Relaxed structures from a DFT study of As on N's site at the threading edge (a-type) dislocation in AlN (P63mc)

They can include metastable forms and reference structures, such as a clean host or a free molecule. Learned potentials proposed many of the starting structures, and made any amorphous part.

The defect in the dipole's cell (Al340AsN339, charge -1, net moment 1 μB), relaxed in r2SCAN:
680
Lattice="26.4386 0 -0.0002 1.6211 26.9622 -0.0001 0 0 9.9566" pbc="T T T"
Al 23.509 18.906 0.004
Al 20.916 18.967 0.078
Al 24.263 21.948 0.065
Al 19.998 22.014 0.079
N 8.988 9.063 1.822
N 22.211 16.195 1.835
N 23.579 18.975 1.846
N 22.179 0.147 1.901
N 18.903 0.19 1.901
N 25.493 0.268 1.898
N 2.375 0.437 1.896
N 15.57 0.387 1.901
N 5.689 0.607 1.898
N 12.256 0.579 1.899
N 8.972 0.677 1.9
N 20.56 2.819 1.896
N 23.796 2.829 1.896
N 0.636 2.942 1.897
N 17.313 2.903 1.899
N 3.951 3.112 1.898
N 14.007 3.088 1.9
N 7.308 3.316 1.901
N 10.655 3.308 1.902
N 19.003 5.518 1.894
N 22.181 5.478 1.892
N 25.369 5.52 1.894
N 2.159 5.649 1.899
N 15.797 5.64 1.899
N 5.455 5.868 1.906
N 12.512 5.864 1.908
N 8.977 6.255 1.934
N 20.658 8.186 1.883
N 23.722 8.18 1.884
N 17.616 8.286 1.884
N 26.777 8.272 1.885
N 3.339 8.462 1.881
N 14.631 8.472 1.882
N 6.215 8.751 1.857
N 11.76 8.754 1.858
N 22.195 10.877 1.874
N 25.182 10.93 1.876
N 19.214 10.955 1.875
N 1.691 11.115 1.878
N 16.278 11.148 1.877
N 4.594 11.369 1.873
N 13.377 11.382 1.872
N 7.489 11.62 1.859
N 10.483 11.623 1.859
N 20.722 13.605 1.862
N 23.68 13.578 1.864
N 17.814 13.827 1.871
N 26.6 13.767 1.872
N 3.065 14.019 1.877
N 14.903 14.047 1.873
N 5.992 14.233 1.872
N 11.977 14.243 1.871
N 8.985 14.309 1.87
N 25.094 16.393 1.855
N 19.339 16.49 1.854
N 1.54 16.677 1.878
N 16.427 16.72 1.87
N 4.48 16.876 1.878
N 13.483 16.896 1.874
N 7.474 16.98 1.877
N 10.489 16.987 1.876
N 20.948 19.112 1.907
N 26.376 19.321 1.869
N 18.034 19.376 1.854
N 2.89 19.513 1.879
N 15.06 19.547 1.874
N 5.915 19.631 1.881
N 8.975 19.679 1.881
N 12.033 19.65 1.879
N 19.959 21.982 1.892
N 16.842 22.135 1.875
N 27.444 22.063 1.882
N 4.206 22.222 1.888
N 7.381 22.318 1.888
N 10.54 22.337 1.887
N 13.692 22.275 1.885
N 22.155 24.398 1.906
N 25.548 24.547 1.899
N 2.437 24.736 1.895
N 18.73 24.666 1.903
N 15.435 24.839 1.894
N 5.717 24.893 1.894
N 8.96 24.979 1.894
N 12.187 24.961 1.894
N 24.19 21.824 1.951
Al 18.924 1.995 2.476
Al 22.174 1.956 2.475
Al 25.455 2.062 2.477
Al 2.325 2.226 2.477
Al 15.625 2.175 2.478
Al 5.659 2.406 2.477
Al 12.3 2.379 2.478
Al 8.981 2.487 2.477
Al 20.582 4.615 2.478
Al 23.78 4.626 2.478
Al 0.57 4.731 2.48
Al 17.376 4.7 2.479
Al 3.845 4.896 2.482
Al 14.116 4.875 2.483
Al 7.207 5.104 2.5
Al 10.767 5.095 2.503
Al 19.104 7.314 2.481
Al 22.187 7.272 2.48
Al 25.277 7.314 2.481
Al 1.909 7.438 2.485
Al 16.053 7.434 2.483
Al 4.909 7.63 2.486
Al 13.065 7.629 2.486
Al 7.734 7.933 2.492
Al 10.243 7.936 2.493
Al 20.683 9.977 2.478
Al 23.702 9.97 2.479
Al 17.69 10.083 2.479
Al 26.708 10.064 2.481
Al 3.226 10.258 2.48
Al 14.748 10.274 2.478
Al 6.126 10.524 2.476
Al 11.85 10.53 2.475
Al 8.988 10.761 2.474
Al 19.212 12.743 2.474
Al 22.193 12.657 2.473
Al 25.184 12.711 2.477
Al 1.683 12.908 2.478
Al 16.294 12.951 2.474
Al 4.591 13.156 2.478
Al 13.384 13.173 2.475
Al 7.506 13.369 2.48
Al 10.468 13.373 2.479
Al 23.693 15.34 2.472
Al 20.701 15.376 2.467
Al 17.819 15.631 2.468
Al 26.609 15.552 2.474
Al 3.068 15.812 2.478
Al 14.908 15.845 2.473
Al 6.003 16.007 2.48
Al 11.968 16.019 2.477
Al 8.985 16.079 2.479
Al 22.193 17.92 2.462
Al 25.068 18.159 2.47
Al 19.41 18.303 2.475
Al 1.472 18.473 2.478
Al 16.506 18.523 2.467
Al 4.434 18.661 2.478
Al 13.525 18.684 2.474
Al 7.458 18.762 2.478
Al 10.5 18.769 2.476
Al 22.802 20.547 2.51
Al 25.936 21.067 2.482
Al 18.397 21.156 2.451
Al 2.658 21.289 2.47
Al 15.239 21.333 2.466
Al 5.82 21.414 2.473
Al 12.104 21.436 2.472
Al 8.968 21.464 2.474
Al 23.895 23.636 2.483
Al 20.351 23.657 2.475
Al 27.263 23.841 2.471
Al 17.043 23.911 2.464
Al 4.114 24.005 2.472
Al 7.357 24.106 2.473
Al 10.571 24.126 2.473
Al 13.786 24.062 2.47
Al 22.149 26.235 2.47
Al 25.48 26.346 2.475
Al 18.814 26.435 2.478
Al 2.371 26.522 2.474
Al 15.499 26.628 2.473
Al 5.684 26.684 2.474
Al 8.964 26.776 2.474
Al 12.218 26.758 2.473
N 7.701 7.845 4.344
N 10.274 7.844 4.345
N 8.988 10.731 4.331
N 20.689 15.346 4.344
N 23.696 15.327 4.348
N 22.172 17.908 4.303
N 25.077 18.128 4.334
N 19.357 18.231 4.343
N 18.922 2.019 4.388
N 22.177 1.979 4.387
N 25.458 2.089 4.385
N 15.624 2.2 4.389
N 2.328 2.256 4.386
N 5.663 2.435 4.391
N 12.294 2.408 4.393
N 8.979 2.512 4.392
N 20.584 4.629 4.382
N 23.781 4.641 4.382
N 17.378 4.715 4.385
N 0.568 4.75 4.383
N 3.841 4.919 4.387
N 14.119 4.895 4.389
N 7.221 5.137 4.395
N 10.746 5.129 4.397
N 19.11 7.311 4.373
N 22.188 7.273 4.373
N 25.274 7.315 4.373
N 1.896 7.431 4.371
N 16.067 7.423 4.372
N 4.877 7.606 4.364
N 13.096 7.601 4.366
N 20.681 9.966 4.366
N 23.705 9.961 4.367
N 17.684 10.064 4.367
N 26.714 10.052 4.368
N 3.232 10.237 4.367
N 14.742 10.25 4.367
N 6.13 10.496 4.356
N 11.846 10.499 4.356
N 22.193 12.641 4.358
N 19.199 12.718 4.359
N 25.195 12.696 4.361
N 1.7 12.886 4.366
N 16.277 12.922 4.364
N 4.607 13.133 4.365
N 13.368 13.147 4.363
N 7.514 13.348 4.354
N 10.459 13.352 4.354
N 26.626 15.527 4.359
N 17.798 15.593 4.358
N 3.082 15.791 4.367
N 14.891 15.819 4.363
N 6.012 15.991 4.364
N 11.956 16.001 4.363
N 8.984 16.065 4.363
N 1.474 18.452 4.368
N 16.481 18.497 4.361
N 4.436 18.65 4.371
N 13.512 18.671 4.367
N 7.457 18.756 4.371
N 10.494 18.762 4.37
N 22.907 20.61 4.406
N 18.296 21.142 4.353
N 25.955 21.075 4.384
N 2.66 21.294 4.383
N 15.216 21.335 4.376
N 5.819 21.421 4.38
N 12.096 21.44 4.377
N 8.964 21.47 4.378
N 20.386 23.686 4.389
N 23.907 23.659 4.391
N 17.033 23.94 4.385
N 27.265 23.864 4.387
N 4.115 24.027 4.384
N 7.357 24.124 4.383
N 10.568 24.142 4.382
N 13.78 24.081 4.383
N 22.151 26.262 4.394
N 25.485 26.378 4.389
N 18.818 26.456 4.393
N 2.375 26.554 4.386
N 5.688 26.712 4.387
N 15.493 26.66 4.388
N 8.964 26.8 4.387
N 12.214 26.783 4.387
Al 5.441 5.875 4.942
Al 12.528 5.868 4.942
Al 8.982 6.308 4.862
Al 8.988 9.004 4.944
Al 23.542 18.928 4.925
Al 20.892 19.142 4.888
Al 24.219 21.837 4.925
Al 18.897 0.203 4.963
Al 22.172 0.165 4.962
Al 25.49 0.294 4.963
Al 15.578 0.395 4.965
Al 2.375 0.465 4.964
Al 5.691 0.629 4.963
Al 12.259 0.596 4.963
Al 8.975 0.693 4.962
Al 20.558 2.831 4.964
Al 23.794 2.847 4.963
Al 17.313 2.919 4.963
Al 0.634 2.965 4.963
Al 3.95 3.137 4.961
Al 14.012 3.105 4.962
Al 7.31 3.34 4.955
Al 10.657 3.329 4.955
Al 19.007 5.524 4.963
Al 22.18 5.486 4.963
Al 25.364 5.531 4.962
Al 15.809 5.647 4.959
Al 2.148 5.661 4.959
Al 20.658 8.184 4.966
Al 23.72 8.179 4.966
Al 17.62 8.278 4.966
Al 26.773 8.268 4.967
Al 3.333 8.448 4.967
Al 14.638 8.455 4.966
Al 6.219 8.716 4.958
Al 11.757 8.717 4.958
Al 19.207 10.944 4.966
Al 22.193 10.871 4.966
Al 25.186 10.923 4.968
Al 1.7 11.098 4.968
Al 16.27 11.129 4.964
Al 4.607 11.347 4.965
Al 13.367 11.359 4.964
Al 7.502 11.591 4.963
Al 10.473 11.594 4.963
Al 20.713 13.596 4.963
Al 23.679 13.574 4.965
Al 26.612 13.75 4.966
Al 17.801 13.808 4.961
Al 3.08 13.998 4.966
Al 14.891 14.027 4.963
Al 6.006 14.214 4.967
Al 11.967 14.224 4.965
Al 8.987 14.294 4.965
Al 22.19 16.213 4.958
Al 25.097 16.374 4.966
Al 19.327 16.47 4.959
Al 1.547 16.657 4.966
Al 16.422 16.705 4.958
Al 4.488 16.86 4.969
Al 13.479 16.882 4.965
Al 7.478 16.971 4.968
Al 10.489 16.977 4.967
Al 26.352 19.299 4.973
Al 18.04 19.367 4.958
Al 2.879 19.502 4.972
Al 15.066 19.539 4.964
Al 5.913 19.628 4.97
Al 12.036 19.646 4.967
Al 8.976 19.677 4.969
Al 19.964 21.875 4.97
Al 16.844 22.144 4.97
Al 27.445 22.074 4.975
Al 4.203 22.234 4.969
Al 7.382 22.327 4.967
Al 10.544 22.344 4.966
Al 13.697 22.281 4.966
Al 22.134 24.412 4.966
Al 18.756 24.64 4.969
Al 25.535 24.572 4.967
Al 2.432 24.761 4.965
Al 5.717 24.914 4.965
Al 15.445 24.854 4.963
Al 8.963 24.995 4.965
Al 12.192 24.975 4.964
N 20.984 19.15 6.75
N 6.215 8.751 6.836
N 11.76 8.754 6.836
N 8.988 9.063 6.8
N 7.49 11.62 6.837
N 10.483 11.623 6.837
N 20.724 13.609 6.84
N 23.679 13.582 6.84
N 11.978 14.243 6.849
N 8.985 14.309 6.848
N 22.21 16.213 6.817
N 25.094 16.4 6.844
N 19.349 16.508 6.846
N 16.43 16.724 6.847
N 23.575 18.983 6.78
N 18.047 19.388 6.843
N 24.145 21.817 6.813
N 20.009 21.968 6.799
N 22.177 0.147 6.878
N 18.904 0.188 6.881
N 25.491 0.266 6.875
N 2.374 0.436 6.875
N 15.571 0.383 6.877
N 5.688 0.606 6.876
N 12.256 0.578 6.878
N 8.972 0.676 6.878
N 20.56 2.819 6.874
N 23.796 2.829 6.875
N 0.636 2.941 6.875
N 17.314 2.903 6.877
N 3.951 3.111 6.876
N 14.007 3.087 6.878
N 7.308 3.315 6.88
N 10.655 3.307 6.881
N 19.003 5.518 6.872
N 22.181 5.478 6.87
N 25.369 5.52 6.872
N 2.159 5.649 6.877
N 15.797 5.64 6.878
N 5.454 5.868 6.885
N 12.512 5.864 6.886
N 8.977 6.255 6.912
N 20.658 8.186 6.862
N 23.722 8.18 6.862
N 17.616 8.286 6.862
N 26.776 8.272 6.863
N 3.339 8.462 6.86
N 14.631 8.472 6.86
N 22.195 10.878 6.852
N 25.182 10.931 6.853
N 19.215 10.957 6.853
N 1.69 11.116 6.857
N 16.279 11.15 6.856
N 4.594 11.369 6.852
N 13.377 11.382 6.85
N 17.818 13.832 6.851
N 26.599 13.77 6.852
N 3.065 14.02 6.856
N 14.904 14.048 6.852
N 5.992 14.233 6.851
N 1.54 16.678 6.855
N 4.48 16.876 6.856
N 13.485 16.897 6.852
N 7.474 16.981 6.855
N 10.49 16.987 6.854
N 26.369 19.324 6.856
N 2.886 19.512 6.858
N 15.067 19.547 6.854
N 5.914 19.631 6.86
N 8.975 19.679 6.86
N 12.036 19.65 6.859
Al 22.517 20.55 6.925
N 16.858 22.135 6.871
N 27.424 22.056 6.878
N 4.2 22.22 6.87
N 7.38 22.317 6.868
N 10.542 22.336 6.867
N 13.696 22.274 6.867
N 22.153 24.397 6.893
N 25.541 24.541 6.878
N 2.434 24.734 6.873
N 18.736 24.655 6.875
N 15.436 24.838 6.872
N 5.716 24.892 6.872
N 8.96 24.979 6.873
N 12.188 24.961 6.872
Al 23.69 15.346 7.445
Al 20.707 15.382 7.442
Al 17.826 15.64 7.444
Al 22.203 17.953 7.417
Al 25.04 18.181 7.437
Al 19.463 18.342 7.405
Al 16.519 18.525 7.444
Al 25.851 21.075 7.419
Al 18.442 21.166 7.418
Al 2.643 21.286 7.447
Al 15.248 21.332 7.446
Al 20.359 23.65 7.431
Al 23.89 23.591 7.436
Al 27.256 23.839 7.446
Al 17.046 23.915 7.443
Al 13.788 24.062 7.449
Al 25.477 26.342 7.448
Al 18.925 1.995 7.454
Al 22.174 1.956 7.453
Al 25.455 2.061 7.454
Al 2.325 2.225 7.455
Al 15.626 2.173 7.455
Al 5.659 2.406 7.455
Al 12.301 2.378 7.456
Al 8.98 2.487 7.455
Al 20.582 4.616 7.456
Al 23.78 4.626 7.456
Al 0.57 4.731 7.458
Al 17.376 4.7 7.457
Al 3.845 4.896 7.46
Al 14.116 4.875 7.46
Al 7.207 5.104 7.479
Al 10.767 5.095 7.481
Al 19.104 7.314 7.459
Al 22.187 7.272 7.458
Al 25.277 7.315 7.46
Al 1.909 7.438 7.463
Al 16.053 7.434 7.462
Al 4.909 7.63 7.465
Al 13.066 7.629 7.464
Al 7.734 7.933 7.47
Al 10.243 7.936 7.472
Al 20.683 9.978 7.456
Al 23.702 9.97 7.457
Al 17.69 10.084 7.457
Al 26.708 10.065 7.459
Al 3.225 10.258 7.458
Al 14.749 10.275 7.456
Al 6.126 10.524 7.454
Al 11.851 10.53 7.454
Al 8.988 10.761 7.452
Al 19.214 12.745 7.451
Al 22.193 12.659 7.45
Al 25.183 12.713 7.454
Al 1.683 12.91 7.456
Al 16.297 12.954 7.452
Al 4.591 13.156 7.456
Al 13.385 13.174 7.453
Al 7.506 13.37 7.458
Al 10.469 13.374 7.457
Al 26.608 15.557 7.452
Al 3.067 15.814 7.456
Al 14.912 15.847 7.45
Al 6.003 16.007 7.458
Al 11.969 16.02 7.455
Al 8.986 16.079 7.457
Al 1.463 18.475 7.455
Al 4.431 18.661 7.456
Al 13.53 18.685 7.452
Al 7.457 18.762 7.456
Al 10.502 18.769 7.455
Al 5.817 21.414 7.452
Al 12.107 21.436 7.451
Al 8.968 21.464 7.452
Al 4.111 24.004 7.45
Al 7.357 24.105 7.452
Al 10.571 24.126 7.452
Al 22.152 26.233 7.45
Al 18.816 26.43 7.451
Al 2.369 26.521 7.451
Al 15.5 26.628 7.451
Al 5.684 26.684 7.452
Al 8.964 26.776 7.452
Al 12.219 26.758 7.452
N 1.897 7.432 9.349
N 16.066 7.423 9.35
N 4.877 7.606 9.343
N 13.096 7.603 9.344
N 7.701 7.845 9.322
N 10.274 7.844 9.323
N 20.68 9.964 9.344
N 23.706 9.96 9.345
N 17.683 10.063 9.345
N 26.716 10.05 9.346
N 3.232 10.239 9.346
N 14.742 10.251 9.345
N 6.13 10.496 9.335
N 11.846 10.5 9.335
N 8.988 10.731 9.309
N 22.194 12.637 9.336
N 19.197 12.715 9.336
N 25.199 12.691 9.338
N 1.7 12.889 9.344
N 16.277 12.924 9.342
N 4.606 13.134 9.343
N 13.368 13.148 9.341
N 7.514 13.349 9.333
N 10.46 13.352 9.332
N 20.685 15.333 9.32
N 23.708 15.307 9.321
N 26.624 15.536 9.337
N 17.797 15.597 9.332
N 3.079 15.793 9.346
N 14.893 15.822 9.341
N 6.012 15.992 9.343
N 11.957 16.002 9.341
N 8.984 16.066 9.341
N 22.19 17.854 9.289
N 25.041 18.155 9.317
N 19.397 18.252 9.306
N 1.458 18.458 9.346
N 16.501 18.502 9.337
N 4.431 18.651 9.349
N 13.521 18.672 9.346
N 7.456 18.756 9.349
N 10.497 18.762 9.348
As 22.163 20.972 9.291
N 18.41 21.155 9.345
N 18.922 2.025 9.366
N 22.177 1.985 9.365
N 25.462 2.096 9.363
N 15.62 2.207 9.366
N 2.329 2.257 9.364
N 5.663 2.434 9.369
N 12.293 2.408 9.371
N 8.979 2.511 9.37
N 20.584 4.631 9.36
N 23.782 4.644 9.36
N 17.378 4.716 9.363
N 0.569 4.753 9.361
N 3.841 4.919 9.366
N 14.118 4.897 9.367
N 7.222 5.137 9.373
N 10.745 5.13 9.375
N 19.109 7.311 9.351
N 22.188 7.273 9.351
N 25.275 7.315 9.351
N 25.88 21.093 9.366
N 2.645 21.292 9.36
N 15.244 21.332 9.353
N 5.815 21.42 9.358
N 12.105 21.44 9.355
N 8.966 21.47 9.356
N 23.95 23.701 9.375
N 20.351 23.763 9.362
N 17.038 23.945 9.362
N 27.267 23.872 9.364
N 4.114 24.027 9.362
N 7.357 24.123 9.361
N 10.57 24.141 9.36
N 13.783 24.08 9.36
N 22.155 26.275 9.373
N 25.494 26.401 9.363
N 18.809 26.482 9.366
N 2.376 26.556 9.364
N 5.688 26.712 9.365
N 15.492 26.66 9.366
N 8.964 26.799 9.365
N 12.214 26.781 9.365
Al 8.982 6.308 9.84
Al 18.896 0.21 9.939
Al 22.176 0.173 9.939
Al 25.496 0.305 9.941
Al 15.573 0.406 9.944
Al 2.376 0.466 9.942
Al 5.691 0.629 9.941
Al 12.259 0.596 9.941
Al 8.975 0.692 9.94
Al 20.559 2.834 9.942
Al 23.796 2.85 9.941
Al 17.312 2.921 9.94
Al 0.636 2.968 9.941
Al 3.95 3.137 9.939
Al 14.01 3.108 9.94
Al 7.31 3.34 9.933
Al 10.657 3.33 9.934
Al 19.007 5.525 9.941
Al 22.18 5.487 9.942
Al 25.365 5.532 9.94
Al 15.808 5.648 9.937
Al 2.149 5.662 9.937
Al 5.442 5.876 9.92
Al 12.527 5.869 9.92
Al 20.658 8.183 9.944
Al 23.721 8.178 9.944
Al 17.619 8.278 9.944
Al 26.774 8.267 9.945
Al 3.333 8.449 9.945
Al 14.638 8.456 9.944
Al 6.219 8.717 9.936
Al 11.756 8.718 9.936
Al 8.988 9.004 9.922
Al 19.206 10.942 9.944
Al 22.193 10.868 9.944
Al 25.188 10.919 9.946
Al 1.7 11.1 9.945
Al 16.269 11.13 9.942
Al 4.607 11.347 9.944
Al 13.367 11.36 9.942
Al 7.502 11.591 9.942
Al 10.473 11.594 9.941
Al 20.71 13.585 9.942
Al 23.685 13.562 9.944
Al 17.801 13.808 9.937
Al 26.611 13.753 9.943
Al 3.08 14 9.944
Al 14.891 14.029 9.941
Al 6.006 14.214 9.945
Al 11.967 14.225 9.943
Al 8.987 14.294 9.943
Al 22.2 16.162 9.935
Al 25.091 16.377 9.935
Al 19.326 16.463 9.924
Al 1.545 16.66 9.945
Al 16.423 16.707 9.938
Al 4.487 16.861 9.948
Al 13.48 16.883 9.943
Al 7.478 16.971 9.947
Al 10.489 16.977 9.945
Al 26.335 19.308 9.945
Al 18.06 19.371 9.931
Al 2.872 19.501 9.95
Al 15.077 19.538 9.943
Al 5.91 19.628 9.948
Al 12.041 19.646 9.945
Al 8.977 19.677 9.947
Al 16.882 22.141 9.937
Al 27.432 22.079 9.937
Al 4.198 22.233 9.944
Al 7.381 22.326 9.945
Al 10.548 22.343 9.944
Al 13.71 22.279 9.942
Al 22.135 24.427 9.937
Al 25.558 24.609 9.939
Al 18.741 24.68 9.949
Al 2.435 24.764 9.944
Al 5.717 24.913 9.943
Al 15.446 24.853 9.943
Al 8.964 24.994 9.943
Al 12.194 24.973 9.942
